crystal & case & functional & band gap by G0W0 from r2SCAN+U with spin-orbit coupling [eV] & splitting of the conduction edge between the spins by G0W0 from r2SCAN+U with spin-orbit coupling [eV] & margin from the conduction edge up to the lowest empty d level by G0W0 from r2SCAN+U with spin-orbit coupling [eV] \\
\hline
murdochite-type Ni$_{6}$MnO$_{8}$ & start: r²SCAN+U & spin-polarised G0W0 from r²SCAN+U (with PBEsol+U's spin-orbit coupling added) & 3.43 & 0.63 & 0.00 \\